Simulation summary

DFT (LDA) run on NiAs-type CrTe, non-spin-polarized (remark: doubtful: it includes the strain energy of another functional's geometry) finished: energy referenced to the state obtained from a ferromagnetic (FM) initial guess = -172.1 meV per Cr atom
DFT-PBEsol run on spinel CdCr₂S₄ (Fd3̄m), antiferromagnetic order between adjacent (001) planes (remark: doubtful: it includes the strain energy of another functional's geometry) finished: energy referenced to the state obtained from a ferromagnetic (FM) initial guess = 46.23 meV per Cr atom
WC run on CuAl2-type CrSb₂, antiferromagnetic order between adjacent (110) planes (remark: doubtful: it includes the strain energy of another functional's geometry) finished: energy referenced to the state obtained from a ferromagnetic (FM) initial guess = 12.66 meV per Cr atom
DFT-PBE run on ordered Mg₀.₅Cd₀.₅Cr₂Se₄ (F4̄3m), non-spin-polarized (remark: doubtful: it includes the strain energy of another functional's geometry) finished: energy referenced to the state obtained from a ferromagnetic (FM) initial guess = 1417 meV per Cr atom
TPSS run on CrTaN₂ (P4/mmm), antiferromagnetic order between adjacent (001) planes (remark: doubtful: it includes the strain energy of another functional's geometry) finished: energy referenced to the state obtained from a ferromagnetic (FM) initial guess = 92.44 meV per Cr atom
DFT (r2SCAN) run on spinel CdCr₂O₄, antiferromagnetic order between adjacent (001) planes (remark: doubtful) finished: energy referenced to the state obtained from a ferromagnetic (FM) initial guess = 1.31 meV per Cr atom
RPBE run on CrTaNbC₃ (Amm2), antiferromagnetic order between adjacent (100) planes (remark: doubtful: it includes the strain energy of another functional's geometry) finished: energy referenced to the state obtained from a ferromagnetic (FM) initial guess = -36.69 meV per Cr atom
DFT (r2SCAN) run on LiCaCrF₆ (P3̄1c), non-spin-polarized (remark: doubtful: it includes the strain energy of another functional's geometry) finished: energy referenced to the state obtained from a ferromagnetic (FM) initial guess = 3304 meV per Cr atom